When a substitutional C impurity at the Ge site (C_Ge) (next to 4 Ge) in orthorhombic Si5Ge4Sn (Imm2) (on 1 of 20 sublattice sites) is calculated with GFN1-xTB (tight binding), the calculated energy gap between occupied and unoccupied states is 0.101 eV.

We ran PBE+D3(BJ) on a neutral Al vacancy defect (Vac_Al) (next to 3 P and 1 Sb) in trigonal In4Al2PSb5 (P3m1) (simulation box of 36 atoms) and found that its calculated energy gap between occupied and unoccupied states is 0.000 eV.